## magnesium indium aluminum sulfide MgInAlS$_4$ [I$\bar{4}$, #82]
r2SCAN results
ρ$_{calc}$: 2.96 g cm⁻³
energy relative to the most stable decomposition products: 27 meV per atom
E$_{coh}$: 3.98 eV atom⁻¹

## vanadium chromium boride VCr$_3$B$_8$ [Pm, #6]
PBEsol results
formation enthalpy: -0.5 eV atom⁻¹

## scandium gallium oxide ScGaO$_3$ [C2/m, #12], (1 0 0) slab
r2SCAN results
specific surface energy: 0.7 J/m2

## lithium magnesium gallium oxide LiMgGa$_{10}$O$_{16}$ [C222$_1$, #20], wavelength: 633, thickness: 10
PBEsol, for the best-conducting or the mean polarisation results
lowest plasmon energy (best-conducting or mean polarization): 1.32 eV

## magnesium zirconium nitride MgZr$_2$N$_3$ [P$\bar{3}$m1, #164], spin-orbit: if heavy
r2SCAN results
ρ$_{ph}$(300 K) along the most conductive axis: 49.01 μΩ-cm
ratio of the resistivity along the least conductive direction to that along the most conductive: 3.70
phonon contribution to the resistivity at 77 K from Ziman's formula with the r2SCAN functional and any spin-orbit coupling (SOC) correction: 8.05 μΩ-cm
temperature coefficient of the phonon-limited resistivity at 300 K (r2SCAN, with any spin-orbit correction): 0.401 % per K
τ$_{Drude}$ (300 K, r2SCAN, SOC-corrected where applicable): 3.9 fs
bare plasma frequency from the r2SCAN functional, after any correction for spin-orbit effects: 4.39 eV

## tantalum nickel boride TaNi$_2$B$_2$ [I4/mmm, #139], (1 1 0) slab
r2SCAN results
specific surface energy: 3.0 J/m2

## La2GaAlO6 [R-3], temperature: 300
Boltzmann equation in PET-MAD, on a structure that the potential relaxed and DFT didn't results
direction-averaged lattice thermal conductivity at 300 K from the phonon BTE with a machine-learning interatomic potential: 4.92 W/(m K)
lattice thermal conductivity along the most conductive direction at 300 K from the Boltzmann transport equation with a machine-learned potential: 5.59 W/(m K)
κ$_L$ along the lowest-κ direction at 300 K (MLIP, BTE): 4.59 W/(m K)
ratio of largest to smallest principal lattice thermal conductivity at 300 K from the phonon Boltzmann equation with a machine-learnt potential: 1.22
mean lattice contribution to the thermal conductivity at 300 K with all elements monoisotopic (Boltzmann equation, machine-learnt potential): 4.93 W/(m K)
mean relative phonon linewidth at 300 K (BTE, machine-learning potential): 2.93 %

## lanthanum silver selenide LaAgSe$_2$ [P2$_1$/c, #14]
r2SCAN results
formation enthalpy: -1.5 eV atom⁻¹

## strontium lanthanum selenide SrLaSe$_2$ [P4/mmm, #123], spin-orbit: if heavy
r2SCAN results
ρ$_{ph}$(300 K) along the best-conducting direction (r2SCAN, SOC-corrected where applicable): 20.49 μΩ-cm
maximum-to-minimum directional resistivity ratio from r2SCAN with any spin-orbit coupling correction: 1.06
phonon contribution to the resistivity at 77 K from Ziman's formula with the r2SCAN functional and any spin-orbit coupling (SOC) correction: 4.03 μΩ-cm
temperature coefficient of the phonon-limited resistivity at 300 K (r2SCAN, with any spin-orbit correction): 0.349 % per K
τ$_{Drude}$ (300 K, r2SCAN, SOC-corrected where applicable): 14.2 fs
bare plasma frequency from the r2SCAN functional, after any correction for spin-orbit effects: 4.02 eV

## Na$_2$InHf$_2$N$_4$F(10$\bar{1}$7) surface [R$\bar{3}$m, #166]
r2SCAN results
specific surface energy: 1.3 J/m2

## cadmium zinc selenide CdZn$_2$Se$_3$ [Cmc2$_1$, #36], (1 0 0) slab
r2SCAN+rVV10 results
specific surface energy: 0.5 J/m2

## LiBeP [R3m]
r2SCAN results
incompressibility: 79 GPa

## arsenic pentaselenide [Cc, #9]
r2SCAN+rVV10 results
shear modulus of elasticity: 6 GPa
E: 15 GPa

## VMnCo4Ge2 [P4/mmm]
r2SCAN results
shear modulus of elasticity: 103 GPa
E: 266 GPa

## NbVB$_2$C [R3m, #160]
PBEsol results
formation enthalpy: -0.7 eV atom⁻¹

## cesium bismuth antimonide Cs$_3$Bi$_2$Sb$_5$ [P4$_1$, #76]
r2SCAN+rVV10 results
incompressibility: 11 GPa